Relaxed structures from a DFT study of a Si dangling bond (backed by three Si, a centre of the Pb family) near the interface of SiO2 on Si(001) (model 2)

They can include metastable forms and reference structures, such as a clean host or a free molecule. Learned potentials proposed many of the starting structures, and made any amorphous part.

A reaction's end (H9NO84Si167), relaxed in r2SCAN:
261
Lattice="12.1738 0 0 0 12.1738 0 0.0833 -0.0539 29.9199" pbc="T T T"
H 12.167 8.179 0.056
Si 9.094 6.962 0.18
Si 7.032 10.688 0.591
Si 4.192 5.258 0.686
O 7.859 7.856 0.749
O 8.719 5.517 0.816
Si 0.871 0.379 0.859
Si 10.053 2.971 1.071
Si 0.037 4.052 1.135
O 3.971 6.82 1.059
Si 11.192 7.745 1.076
O 2.044 11.424 1.102
H 3.591 1.236 1.349
Si 4.996 1.744 1.265
Si 10.877 11.604 1.294
O 3.017 9.104 1.863
Si 7.335 8.807 1.996
Si 6.189 0.028 2.244
Si 8.769 4.596 2.183
Si 1.146 2.331 2.291
Si 4.788 3.756 2.385
Si 12.092 6.031 2.405
Si 3.581 7.659 2.406
Si 2.533 10.57 2.423
Si 9.931 1.14 2.501
Si 11.01 9.62 2.483
Si 6.782 4.292 3.527
Si 5.602 8 3.543
Si 4.368 11.494 3.612
Si 7.957 0.642 3.664
Si 2.983 3.008 3.669
Si 1.822 6.664 3.668
Si 9.057 9.167 3.652
Si 10.307 5.453 3.782
Si 0.664 10.221 3.815
Si 11.664 1.816 3.877
Si 6.155 6.12 4.911
Si 3.695 1.164 4.97
Si 7.335 2.483 4.985
Si 2.413 4.838 5.04
Si 9.675 7.326 5.046
Si 4.949 9.721 5.03
Si 8.525 10.981 5.041
Si 10.987 3.661 5.149
Si 1.25 8.418 5.146
Si 0.074 12.104 5.123
Si 5.508 1.833 6.343
Si 4.31 5.472 6.31
Si 1.917 0.561 6.417
Si 9.134 3.033 6.427
Si 7.886 6.694 6.41
Si 11.534 7.88 6.428
Si 3.118 9.083 6.406
Si 6.724 10.358 6.414
Si 10.369 11.534 6.413
Si 0.636 4.272 6.477
Si 6.117 0.015 7.739
Si 4.899 3.654 7.719
Si 3.7 7.264 7.749
Si 9.763 1.192 7.764
Si 1.268 2.398 7.767
Si 8.521 4.866 7.773
Si 12.167 6.084 7.82
Si 7.304 8.525 7.77
Si 10.967 9.719 7.783
Si 2.501 10.914 7.774
Si 7.943 0.583 9.113
Si 11.606 1.777 9.121
Si 3.084 3.033 9.117
Si 6.705 4.244 9.13
Si 1.854 6.708 9.127
Si 5.487 7.911 9.134
Si 9.132 9.116 9.127
Si 0.643 10.327 9.121
Si 4.312 11.568 9.12
Si 10.341 5.458 9.159
Si 3.684 1.198 10.495
Si 7.308 2.385 10.471
Si 10.964 3.596 10.47
Si 2.461 4.868 10.464
Si 6.117 6.094 10.482
Si 9.745 7.313 10.496
Si 1.246 8.529 10.512
Si 4.892 9.753 10.492
Si 8.547 10.943 10.492
Si 0.039 12.13 10.514
Si 9.136 2.958 11.821
Si 0.62 4.245 11.795
Si 4.292 5.478 11.824
Si 6.717 10.364 11.846
Si 1.876 0.562 11.88
Si 5.502 1.786 11.87
Si 7.928 6.726 11.859
Si 11.562 7.935 11.86
Si 3.065 9.182 11.869
Si 10.38 11.501 11.876
Si 1.265 2.436 13.146
Si 8.516 4.82 13.102
Si 12.139 6.066 13.136
Si 3.705 7.333 13.148
Si 9.728 1.132 13.218
Si 4.922 3.652 13.181
Si 7.367 8.596 13.228
Si 10.993 9.718 13.329
Si 6.053 12.122 13.268
Si 2.447 10.939 13.352
Si 1.816 6.735 14.383
Si 11.614 1.792 14.46
Si 3.1 3.033 14.504
Si 6.756 4.26 14.54
Si 10.286 5.425 14.472
Si 5.533 7.955 14.521
Si 7.886 0.516 14.608
Si 9.15 9.162 14.716
Si 0.613 10.341 14.77
Si 4.284 11.494 14.752
Si 2.558 4.977 15.693
Si 10.981 3.598 15.787
Si 6.366 6.197 15.825
Si 7.413 2.438 15.87
Si 9.415 7.107 15.881
Si 12.165 0.138 16.023
Si 3.686 1.274 15.963
Si 1.167 8.343 15.979
Si 4.869 9.566 16.125
Si 8.499 10.983 16.171
O 7.881 6.648 16.447
Si 0.626 4.479 16.949
Si 4.232 6.028 17.038
Si 11.498 7.28 17.142
Si 5.575 1.978 17.211
Si 9.364 2.606 17.205
Si 10.115 0.278 17.256
Si 1.816 0.898 17.343
Si 3.216 8.217 17.295
O 12.143 5.847 17.61
Si 6.75 9.961 17.56
O 5.312 3.326 18.086
H 2.185 11.95 18.246
O 6.023 0.848 18.284
Si 1.468 2.984 18.499
O 11.341 8.069 18.548
O 9.146 3.371 18.67
Si 4.266 4.394 18.707
O 2.995 8.524 18.902
O 2.887 3.599 19.051
Si 6.034 11.607 19.05
O 9.913 10.166 19.172
O 8.832 7.849 19.431
Si 7.277 8.39 19.362
Si 10.504 11.655 19.408
O 6.25 7.119 19.503
Si 10.242 8.645 19.557
O 4.553 11.379 19.685
O 0.458 2.877 19.766
O 12.076 11.675 19.864
O 4.88 4.925 20.108
Si 8.91 3.214 20.27
O 7.088 11.693 20.285
O 7.91 1.977 20.532
Si 2.93 8.318 20.508
H 7.055 9.197 20.584
O 9.673 0.07 20.674
Si 5.376 6.358 20.659
O 2.335 0.023 20.846
O 10.323 2.91 20.995
O 8.236 4.496 21.004
O 4.06 7.252 20.998
O 1.431 7.911 20.956
O 10.962 8.675 20.994
Si 3.654 11.255 21.015
Si 8.144 0.465 21.051
Si 11.91 2.744 21.194
O 3.231 9.722 21.229
Si 0.752 12.096 21.19
Si 12.183 7.909 21.731
O 0.17 1.305 21.79
O 11.706 6.369 21.784
O 6.308 6.005 21.945
O 0.203 3.853 22.257
Si 7.312 4.779 22.323
O 0.629 10.968 22.315
O 4.52 11.66 22.314
H 7.962 0.342 22.499
O 6.522 3.415 22.738
Si 12.011 5.272 22.916
O 0.087 8.622 23.198
O 8.199 5.177 23.626
Si 12.178 10.2 23.573
O 1.128 5.805 23.717
Si 4.57 0.002 23.833
O 4.915 1.571 23.774
O 10.674 10.753 23.809
O 10.779 5.225 23.933
Si 6.059 2.66 24.097
O 3.091 12.012 24.514
Si 9.414 4.776 24.631
O 8.145 10.608 24.707
O 5.649 11.406 24.738
O 7.283 1.878 24.821
O 9.521 3.169 24.842
O 6.222 8.858 24.849
O 5.456 6.356 24.92
O 0.917 10.508 24.885
Si 9.652 11.072 25.028
O 5.385 3.751 25.063
O 3.108 5.163 25.196
Si 1.539 5.488 25.232
O 9.577 0.51 25.272
H 2.676 1.841 25.292
Si 6.69 10.328 25.334
Si 8.758 1.903 25.504
Si 2.299 11.032 25.541
Si 4.662 5.091 25.554
O 0.69 4.157 25.699
Si 5.966 7.598 25.819
O 9.263 5.555 26.047
O 3.245 9.802 25.963
O 2.643 2.416 26.064
O 1.217 6.783 26.143
O 10.197 10.113 26.217
Si 1.217 2.949 26.643
O 7.336 7.263 26.61
O 0.237 1.651 26.881
O 4.802 7.942 26.894
O 1.981 11.874 26.888
O 6.714 10.32 26.968
O 8.63 2.174 27.08
O 4.805 5.199 27.154
Si 8.303 6.123 27.226
Si 3.71 9.035 27.325
H 3.613 1.539 27.529
O 11.98 8.532 27.544
Si 1.067 7.476 27.6
Si 11.022 9.858 27.575
Si 0.695 0.29 27.685
O 7.396 4.902 27.761
O 11.846 11.239 27.804
O 5.673 2.949 27.994
O 2.4 8.336 27.975
O 1.521 3.63 28.067
Si 5.88 4.521 28.15
O 5.828 0.193 28.176
O 4.444 10.078 28.341
Si 5.943 10.771 28.354
O 9.191 0.123 28.545
N 3.755 1.48 28.537
O 9.146 6.748 28.47
Si 8.723 1.685 28.61
O 0.949 6.216 28.643
O 9.934 9.762 28.787
H 3.366 0.599 28.854
H 3.184 2.221 28.935
Si 5.699 1.637 28.976
O 1.085 0.742 29.191
Si 1.402 4.748 29.238
O 7.349 1.792 29.419
O 9.812 2.599 29.403
O 5.561 5.102 29.622
Si 9.343 11.073 29.625
O 2.924 4.754 29.822

A reaction's end (H9NO84Si167), relaxed in r2SCAN:
261
Lattice="12.1738 0 0 0 12.1738 0 0.0833 -0.0539 29.9199" pbc="T T T"
H 12.167 8.18 0.055
Si 9.091 6.963 0.174
Si 7.032 10.686 0.589
Si 4.187 5.252 0.683
O 8.724 5.513 0.805
O 7.856 7.851 0.751
Si 0.877 0.372 0.86
Si 10.054 2.969 1.071
Si 0.038 4.048 1.139
O 3.965 6.812 1.06
Si 11.191 7.744 1.073
O 2.045 11.416 1.11
Si 4.984 1.74 1.243
H 3.579 1.234 1.325
Si 10.878 11.603 1.29
O 3.017 9.098 1.867
Si 7.334 8.805 1.996
Si 6.183 0.031 2.234
Si 8.768 4.597 2.176
Si 1.145 2.325 2.293
Si 4.784 3.748 2.378
Si 12.091 6.03 2.404
Si 3.579 7.652 2.408
Si 2.534 10.563 2.43
Si 9.93 1.137 2.499
Si 11.008 9.619 2.48
Si 6.779 4.289 3.519
Si 5.601 7.997 3.543
Si 4.369 11.493 3.612
Si 7.952 0.642 3.658
Si 2.982 3.003 3.668
Si 1.82 6.661 3.67
Si 9.056 9.166 3.651
Si 10.304 5.453 3.779
Si 0.661 10.217 3.817
Si 11.662 1.812 3.877
Si 6.154 6.117 4.908
Si 3.695 1.161 4.97
Si 7.334 2.483 4.981
Si 2.412 4.834 5.039
Si 9.674 7.325 5.046
Si 4.95 9.719 5.03
Si 8.522 10.982 5.037
Si 10.985 3.659 5.147
Si 1.248 8.415 5.149
Si 0.073 12.102 5.124
Si 5.508 1.832 6.342
Si 4.309 5.47 6.309
Si 1.916 0.559 6.417
Si 9.133 3.032 6.424
Si 7.886 6.691 6.409
Si 11.532 7.878 6.429
Si 3.118 9.082 6.405
Si 6.724 10.356 6.413
Si 10.366 11.534 6.412
Si 0.635 4.27 6.476
Si 6.117 0.014 7.738
Si 4.899 3.652 7.719
Si 3.7 7.263 7.749
Si 9.762 1.191 7.763
Si 1.267 2.397 7.766
Si 8.521 4.864 7.773
Si 12.167 6.082 7.819
Si 7.304 8.523 7.77
Si 10.966 9.718 7.783
Si 2.5 10.913 7.775
Si 7.943 0.582 9.113
Si 11.605 1.776 9.121
Si 3.084 3.032 9.117
Si 6.705 4.243 9.13
Si 1.855 6.707 9.127
Si 5.488 7.909 9.134
Si 9.132 9.115 9.127
Si 0.643 10.326 9.121
Si 4.312 11.568 9.12
Si 10.341 5.456 9.159
Si 3.684 1.198 10.495
Si 7.309 2.385 10.472
Si 10.965 3.595 10.471
Si 2.462 4.867 10.464
Si 6.118 6.093 10.482
Si 9.746 7.312 10.495
Si 1.246 8.528 10.512
Si 4.893 9.753 10.492
Si 8.548 10.942 10.492
Si 0.04 12.13 10.514
Si 9.136 2.957 11.821
Si 0.621 4.245 11.797
Si 4.293 5.477 11.824
Si 6.718 10.364 11.847
Si 1.876 0.562 11.881
Si 5.503 1.786 11.871
Si 7.93 6.725 11.859
Si 11.563 7.934 11.86
Si 3.066 9.181 11.869
Si 10.382 11.501 11.877
Si 1.266 2.436 13.149
Si 8.518 4.82 13.102
Si 12.14 6.065 13.138
Si 3.706 7.332 13.147
Si 9.73 1.132 13.22
Si 4.923 3.651 13.183
Si 7.369 8.596 13.227
Si 10.995 9.717 13.33
Si 6.055 12.122 13.269
Si 2.448 10.939 13.353
Si 1.818 6.735 14.386
Si 11.614 1.793 14.463
Si 3.101 3.033 14.508
Si 6.758 4.262 14.539
Si 10.288 5.423 14.475
Si 5.535 7.955 14.52
Si 7.888 0.516 14.61
Si 9.152 9.162 14.716
Si 0.615 10.342 14.771
Si 4.285 11.495 14.752
Si 2.56 4.977 15.696
Si 10.981 3.597 15.793
Si 6.367 6.198 15.826
Si 7.417 2.441 15.869
Si 9.417 7.108 15.882
Si 12.167 0.138 16.025
Si 3.687 1.274 15.967
Si 1.171 8.344 15.98
Si 4.871 9.566 16.123
Si 8.502 10.982 16.171
O 7.883 6.648 16.447
Si 0.627 4.479 16.953
Si 4.234 6.029 17.042
Si 11.501 7.281 17.141
Si 5.58 1.98 17.211
Si 9.365 2.601 17.212
Si 10.119 0.274 17.26
Si 1.817 0.899 17.348
Si 3.221 8.221 17.299
O 12.144 5.848 17.611
Si 6.753 9.959 17.557
O 5.312 3.324 18.09
O 6.044 0.851 18.277
H 2.184 11.951 18.25
Si 1.469 2.986 18.505
O 11.345 8.074 18.546
O 9.145 3.358 18.682
Si 4.268 4.394 18.71
O 3.007 8.536 18.905
Si 6.041 11.609 19.043
O 2.888 3.601 19.055
O 9.914 10.165 19.181
O 8.835 7.845 19.426
Si 7.28 8.388 19.358
Si 10.51 11.652 19.414
O 6.253 7.118 19.504
Si 10.243 8.642 19.557
O 4.555 11.392 19.668
O 0.461 2.88 19.774
O 12.083 11.67 19.87
O 4.882 4.925 20.11
Si 8.913 3.207 20.283
O 7.096 11.688 20.276
Si 2.944 8.333 20.512
O 7.912 1.972 20.556
H 7.062 9.196 20.581
O 9.679 0.072 20.677
Si 5.378 6.36 20.66
O 2.342 0.019 20.852
O 10.329 2.914 21.007
O 8.234 4.49 21.014
O 4.062 7.253 21
O 1.441 7.94 20.959
O 10.961 8.662 20.996
Si 3.675 11.268 21.012
Si 8.147 0.454 21.056
Si 11.916 2.74 21.203
O 3.268 9.73 21.236
Si 0.759 12.089 21.198
Si 12.192 7.912 21.731
O 0.173 1.299 21.793
O 11.741 6.363 21.777
O 6.308 6.007 21.948
O 0.213 3.847 22.269
Si 7.307 4.776 22.327
O 0.63 10.958 22.318
O 4.566 11.699 22.286
H 7.962 0.316 22.503
O 6.502 3.421 22.746
Si 12.022 5.271 22.918
O 0.083 8.616 23.202
O 8.19 5.17 23.635
Si 12.173 10.195 23.577
O 1.135 5.802 23.735
Si 4.564 -0.004 23.825
O 4.895 1.574 23.805
O 10.665 10.748 23.8
O 10.775 5.234 23.919
Si 6.048 2.658 24.103
O 3.091 11.909 24.447
Si 9.419 4.774 24.627
O 8.147 10.591 24.709
O 5.663 11.42 24.73
O 7.279 1.896 24.828
O 9.53 3.167 24.836
O 6.204 8.864 24.847
O 5.397 6.382 24.906
O 0.893 10.496 24.9
Si 9.652 11.067 25.024
O 5.353 3.75 25.067
O 3.085 5.065 25.232
O 9.567 0.506 25.263
H 3.017 2.843 25.337
Si 1.525 5.485 25.253
Si 6.686 10.33 25.33
Si 8.762 1.904 25.5
Si 2.291 11.022 25.529
Si 4.657 5.106 25.561
O 0.655 4.172 25.72
Si 5.946 7.608 25.818
O 2.523 2.31 25.966
O 9.27 5.55 26.046
O 3.219 9.781 25.98
O 1.26 6.793 26.157
O 10.205 10.116 26.216
Si 1.183 2.942 26.64
O 7.321 7.238 26.582
O 0.225 1.643 26.915
O 4.802 7.95 26.913
O 1.981 11.867 26.878
O 6.711 10.312 26.966
O 8.641 2.178 27.076
O 4.821 5.222 27.155
Si 8.301 6.12 27.217
Si 3.702 9.039 27.342
H 3.629 1.483 27.472
O 11.982 8.525 27.544
Si 1.075 7.478 27.617
Si 11.025 9.854 27.575
Si 0.704 0.277 27.688
O 7.404 4.896 27.763
O 11.851 11.23 27.82
O 5.66 2.958 27.977
O 2.404 8.332 28.013
O 1.502 3.622 28.067
O 5.846 0.194 28.164
Si 5.886 4.526 28.152
O 4.441 10.091 28.346
Si 5.945 10.771 28.351
O 9.181 0.124 28.547
N 3.756 1.466 28.484
O 9.133 6.76 28.461
Si 8.722 1.688 28.607
O 0.939 6.208 28.645
H 3.36 0.597 28.824
H 3.182 2.221 28.848
O 9.931 9.76 28.782
Si 5.696 1.639 28.955
O 1.108 0.725 29.193
Si 1.396 4.74 29.239
O 7.343 1.814 29.405
O 9.813 2.597 29.403
O 5.563 5.1 29.624
Si 9.342 11.071 29.623
O 2.926 4.751 29.806

A reaction's end (H9NO84Si167), relaxed in r2SCAN:
261
Lattice="12.1738 0 0 0 12.1738 0 0.0833 -0.0539 29.9199" pbc="T T T"
H 3.393 0.531 0.021
H 12.127 8.177 0.073
Si 9.081 6.954 0.204
Si 7.033 10.74 0.533
N 3.379 1.371 0.592
Si 4.101 5.219 0.663
O 7.854 7.927 0.656
Si 0.889 0.41 0.833
O 8.608 5.568 0.899
Si 10.103 3.004 1.082
O 3.791 6.757 1.051
Si 11.159 7.765 1.105
O 1.893 11.312 1.133
Si 4.995 1.809 1.158
Si 0.028 4.143 1.239
Si 10.876 11.639 1.274
Si 7.305 8.83 1.932
O 2.945 9.053 1.869
Si 6.104 0.039 2.198
Si 8.731 4.577 2.199
Si 1.062 2.35 2.309
Si 4.73 3.75 2.382
Si 3.508 7.614 2.413
Si 2.449 10.503 2.446
Si 9.88 1.151 2.48
Si 12.035 6.089 2.492
Si 10.957 9.653 2.478
H 2.154 0.57 3.216
H 1.544 0.209 3.492
Si 6.737 4.268 3.529
Si 5.567 7.975 3.488
Si 7.886 0.659 3.629
Si 9.002 9.175 3.63
Si 4.321 11.459 3.598
Si 2.934 2.991 3.675
Si 1.779 6.662 3.731
Si 10.244 5.45 3.82
Si 11.586 1.813 3.9
Si 0.588 10.173 3.866
Si 6.114 6.114 4.895
Si 3.685 1.149 4.985
Si 7.288 2.473 4.993
Si 4.921 9.687 5.002
Si 8.458 10.989 5.014
Si 2.381 4.818 5.058
Si 9.609 7.337 5.053
Si 10.934 3.656 5.175
Si 1.196 8.398 5.202
Si 12.17 12.086 5.158
Si 4.276 5.469 6.314
Si 1.875 0.55 6.417
Si 5.476 1.826 6.364
Si 9.082 3.029 6.441
Si 7.83 6.693 6.414
Si 3.087 9.084 6.409
Si 6.676 10.348 6.403
Si 10.288 11.526 6.425
Si 0.597 4.256 6.489
Si 11.469 7.863 6.452
Si 6.077 0 7.745
Si 4.863 3.653 7.728
Si 9.71 1.187 7.778
Si 1.23 2.384 7.774
Si 8.472 4.865 7.78
Si 12.121 6.069 7.831
Si 3.664 7.262 7.752
Si 7.256 8.523 7.774
Si 10.911 9.713 7.793
Si 2.465 10.911 7.779
Si 7.897 0.572 9.126
Si 11.566 1.765 9.126
Si 3.046 3.028 9.122
Si 6.665 4.241 9.142
Si 1.815 6.704 9.128
Si 5.446 7.908 9.142
Si 9.085 9.106 9.137
Si 0.601 10.321 9.119
Si 4.273 11.563 9.128
Si 10.297 5.444 9.167
Si 3.651 1.195 10.501
Si 7.268 2.379 10.48
Si 10.926 3.584 10.476
Si 2.424 4.864 10.466
Si 6.08 6.092 10.49
Si 9.709 7.303 10.5
Si 1.208 8.525 10.513
Si 4.853 9.749 10.5
Si 8.509 10.934 10.503
Si 12.178 12.122 10.518
Si 9.1 2.947 11.826
Si 0.585 4.24 11.799
Si 4.255 5.473 11.828
Si 1.843 0.556 11.883
Si 5.465 1.783 11.88
Si 7.895 6.719 11.863
Si 11.529 7.928 11.862
Si 3.027 9.177 11.875
Si 6.679 10.358 11.854
Si 10.348 11.492 11.881
Si 1.236 2.431 13.149
Si 8.487 4.814 13.103
Si 12.109 6.061 13.141
Si 9.698 1.124 13.222
Si 4.887 3.65 13.188
Si 3.672 7.327 13.151
Si 7.338 8.59 13.229
Si 10.967 9.71 13.333
Si 6.02 12.118 13.275
Si 2.417 10.936 13.359
Si 1.788 6.729 14.391
Si 11.586 1.784 14.46
Si 3.067 3.029 14.513
Si 6.728 4.259 14.537
Si 10.258 5.417 14.476
Si 5.505 7.948 14.519
Si 7.857 0.508 14.611
Si 9.123 9.154 14.715
Si 0.586 10.336 14.777
Si 4.255 11.493 14.76
Si 2.528 4.972 15.705
Si 10.961 3.59 15.786
Si 6.34 6.193 15.827
Si 7.39 2.439 15.861
Si 9.39 7.102 15.883
Si 12.138 0.134 16.028
Si 3.657 1.275 15.975
Si 1.149 8.34 15.986
Si 4.852 9.561 16.122
Si 8.477 10.973 16.168
O 7.855 6.644 16.448
Si 0.596 4.474 16.965
Si 4.21 6.022 17.043
Si 11.476 7.281 17.141
Si 5.559 1.981 17.208
Si 9.344 2.593 17.194
Si 10.09 0.263 17.261
Si 3.208 8.219 17.299
Si 1.784 0.898 17.354
O 12.108 5.845 17.617
Si 6.74 9.944 17.555
O 5.302 3.318 18.102
H 2.151 11.939 18.241
O 6.04 0.839 18.252
Si 1.446 2.986 18.522
O 11.328 8.089 18.537
O 9.141 3.366 18.654
Si 4.253 4.391 18.713
O 3.023 8.546 18.904
O 2.874 3.595 19.049
Si 6.025 11.603 19.027
O 9.884 10.157 19.214
O 8.831 7.831 19.437
Si 7.276 8.376 19.358
Si 10.476 11.65 19.421
O 6.255 7.1 19.499
Si 10.236 8.634 19.571
O 4.529 11.39 19.627
O 0.463 2.9 19.81
O 12.049 11.67 19.866
O 4.858 4.928 20.115
Si 8.902 3.211 20.253
O 7.064 11.694 20.274
O 7.883 1.987 20.511
Si 2.957 8.346 20.512
H 7.05 9.187 20.576
O 9.643 0.081 20.677
Si 5.378 6.356 20.662
O 2.32 0.036 20.796
O 1.455 7.93 20.938
Si 8.111 0.476 21.04
O 10.306 2.889 20.985
O 8.245 4.512 20.968
O 4.081 7.275 21.007
O 10.972 8.635 21.001
Si 3.655 11.293 20.978
Si 11.889 2.731 21.223
O 3.266 9.752 21.232
Si 0.747 12.089 21.179
Si 12.216 7.893 21.726
O 0.148 1.283 21.794
O 11.767 6.345 21.795
O 6.311 5.994 21.946
O 4.544 11.776 22.231
O 0.142 3.823 22.318
Si 7.363 4.804 22.31
O 0.676 10.942 22.289
H 7.92 0.363 22.488
O 6.637 3.423 22.781
Si 12.052 5.272 22.955
O 0.141 8.599 23.192
O 8.288 5.265 23.565
Si 0.073 10.179 23.561
O 1.201 5.768 23.719
Si 4.601 0.046 23.778
O 4.994 1.606 23.787
O 10.734 10.719 23.776
O 10.859 5.321 24.028
Si 6.162 2.653 24.127
O 3.145 11.959 24.438
Si 9.458 4.806 24.596
O 5.71 11.414 24.615
O 9.576 3.187 24.664
O 8.213 10.672 24.726
O 7.374 1.854 24.867
O 6.342 8.902 24.938
O 0.987 10.484 24.869
O 3.287 5.203 25.019
O 5.643 6.38 24.979
Si 9.742 11.083 25
O 5.551 3.764 25.12
O 9.717 0.53 25.192
Si 1.702 5.399 25.195
Si 6.744 10.417 25.326
Si 8.906 1.92 25.412
Si 4.792 5.117 25.517
Si 2.399 10.992 25.492
O 1.037 3.971 25.621
Si 6.085 7.638 25.891
O 3.351 9.735 25.861
O 9.226 5.46 26.063
O 1.336 6.621 26.199
O 10.277 10.135 26.2
O 2.903 2.386 26.719
O 7.432 7.29 26.713
O 0.448 1.552 26.796
Si 1.374 2.906 26.802
O 2.14 11.742 26.899
O 8.94 2.253 26.989
O 4.904 7.957 26.952
O 6.707 10.563 26.958
O 4.754 5.179 27.135
H 3.652 2.789 27.171
Si 8.321 6.06 27.265
Si 3.765 9.046 27.277
O 12.035 8.49 27.48
Si 11.115 9.846 27.544
Si 1.134 7.448 27.582
Si 0.869 0.218 27.654
O 7.339 4.87 27.772
O 11.975 11.195 27.787
O 2.455 8.342 27.913
O 5.526 2.947 28.078
O 1.066 3.704 28.16
Si 5.813 4.545 28.168
O 5.645 0.344 28.293
O 4.438 10.139 28.288
Si 5.888 10.9 28.344
O 9.331 0.128 28.461
Si 9.033 1.721 28.495
O 9.2 6.618 28.511
O 0.988 6.303 28.739
O 10.008 9.763 28.751
Si 6.045 1.738 29.046
O 1.175 0.717 29.162
O 7.63 1.911 29.256
Si 1.317 4.798 29.305
O 10.062 2.599 29.378
O 5.505 5.145 29.628
Si 9.402 11.079 29.569
O 2.904 4.646 29.714
H 3.103 2.053 29.909
